PBEsol run on AlP (aluminum monophosphide), (110)-oriented slab, with a thickness of about 12 Å finished: length of lattice vector a = 3.869 angstrom, lattice constant b = 5.472 angstrom, mean distance to the closest neighbouring atom = 2.343 angstrom, vertical distance between the top and bottom atoms = 10.05 angstrom